zinc-blende MgSe (F-43m) (+2.25% biaxial strain in the (111) plane, other dimensions held) was studied in PBEsol+D3(BJ), where its theoretical E_gap equals 2.39 eV. As measured, unstrained MgSe (zincblende, F-43m) has a band gap of 4.0 eV.
CuNi₂Nb (P4/mmm) was studied in DFT-PBEsol, where its lowest zone-centre optic mode frequency (negative when imaginary) equals -80.60 cm^-1.
Within DFT-PBEsol, V₂TiBaO₈ (P3̄m1) is found to have a low-frequency dielectric constant of 20.6.
Within MACE-MPA-0 (machine-learned potential), B3 BeSe is found to have an atomic volume of 17.8 Å³ per atom.
PtNiPd₈ (Cmmm) was studied in optB86b-vdW+SOC (remark: doubtful), where its net spin moment equals 0.23 μ_B/atom.
Rh₂TaHf (P1̄) was studied in DFT-PBEsol, where its theoretical E_gap equals 0.00 eV.
SrNa₂GeI₆ (R3) was studied in DFT (LDA) (remark: doubtful: it includes the strain energy of another functional's geometry), where its formation enthalpy equals -1.39 eV per atom.
Within DFT-r2SCAN, AlCuPt (Imm2) is found to have a formation enthalpy of -0.64 eV per atom.